Simulation summary

Task: estimate the optB86b-vdW on r2SCAN geometries result for W on Ti's site in TiB2 (P6/mmm) (rich limits set by the pure elements or spontaneous vacancies, ignoring other compounds) (remark: not checked against measurements; may not be converged with the cell's size).
Answer: dissolution energy of W from bulk W (Ti-rich) 2.11 eV and dissolution energy of W from bulk W (B-rich) -1.18 eV

Q: What does r2SCAN meta-GGA give for Si incorporated on the B sublattice (Si_B) in zinc blende BP (F-43m, No. 216)?
A: The d_min(Si–P), q = +1 is 2.13 Å and the silicon displacement from the lattice site in the +1 charge state is 0.02 Å.

Task: estimate the r2SCAN meta-GGA result for an In atom (bonded to 5 O; to 6 O without the defect; 2.41 Å from the defect) at an O vacancy holding one H (charge +1; as H on metal; the missing O was bonded to 2 In and 2 Zn; nearest metals Zn at 1.9 Å, In at 2.0 Å, In at 2.4 Å, Zn at 2.5 Å and Zn at 3.8 Å) in InGaZnO4 (amorphous) (remark: not checked against measurements; a learned potential made the glass; without the cell's charged background, about 0.2 eV higher per unit of positive charge; with the core hole its sign may differ).
Answer: In 1s XPS binding energy shift (initial-state approximation) referenced to the mean of all In sites in the defect-free film -0.12 eV and initial-state ΔBE(In 1s) vs. the same atom without the defect 0.46 eV

Task: estimate the a collision-limit estimate on ωB97M-V//PBE0-D3(BJ) result for the gas-phase reaction TiCp(NEtMe)3 → TiCp(NEtMe)2 + NEtMe (remark: not checked against measurements).
Answer: maximum possible log10 k∞ at 200 °C, k∞ in s⁻¹ -7.3, maximum possible log10 k∞ at 300 °C, k∞ in s⁻¹ -2.4 and maximum possible log10 k∞ at 400 °C, k∞ in s⁻¹ 1.1

Task: estimate the rev-vdW-DF2 result for Si3H8 adsorbed on Si-terminated HfSi(210) (axes b < c < a) (remark: an adsorbate has partly split).
Answer: change in zero-point energy upon adsorption -0.01 eV, Bader net charge Q_ads -1.35 e, work function change upon adsorption at one adsorbate per 1.07 nm² 0.34 eV and highest adsorbate normal-mode frequency (harmonic approximation) 2094 1/cm

Task: estimate the RPBE//rev-vdW-DF2 result for the overall reaction RuF5(g) + (5/3) NH3(g) = Ru(s) + (5/6) N2(g) + 5 HF(g) (remark: this method missed its lab check, putting depositions too far uphill).
Answer: ΔE_rxn (electronic) -2.82 eV, free energy of reaction, ΔG_r, at 200 °C and a partial pressure of 1 bar for each gas -4.91 eV, free energy of reaction, ΔG_r, at 300 °C and a partial pressure of 1 bar for each gas -5.30 eV and free energy of reaction, ΔG_r, at 400 °C and a partial pressure of 1 bar for each gas -5.70 eV

Task: estimate the HSE06 hybrid DFT result for a B–vacancy defect pair (B_Al–V_N) in 2H-AlN (lowest-energy configuration for each charge state) (remark: a charge isn't stable at this strain; not checked against measurements).
Answer: (0/-1) charge transition level above the VBM at +2% biaxial strain in the (001) plane 4.299 eV

Q: What does ωB97M-V//ωB97X-D3(BJ) give for F⁺ fragment ion production via e⁻ + C2F3Br → CF2CBr + F⁺ + 2e⁻ in the gas phase (parent molecule: bromotrifluoroethylene)?
A: The thermodynamic threshold (T = 0 K) is 22.50 eV.